Rh (Fm-3m, cubic), randomly distributed substitutional P on Rh sites, 12.0 defects per 100 lattice sites by PBEsol (remark: many defects may have changed form on relaxing) → minimum interatomic distance r_min for P-P pairs 2.79 Å, minimum P–Rh nearest-neighbor distance 2.23 Å, minimum interatomic distance r_min for Rh-Rh pairs 2.47 Å